Computed values

| formula | case | method | smaller of the two new oxygen–hydrogen bond lengths in the product structure [Å] | final-state O–H bond length (longer of the two bonds formed) [Å] |
|---|---|---|---|---|
| α-cristobalite SiO₂(101) terminated by 4.9 non-geminal single silanol groups per nm² | reaction O-AlMe(OiPr)* → O-AlMe(OH)* + MeCH=CH2 (alkene elimination; following O-H* + AlMe2(OiPr) → O-AlMe(OiPr)* + CH4; the grafted Al is bonded to one O and one OH of the surface), 1.63 nm² cell | r2SCAN+rVV10 | 0.96 | 0.96 |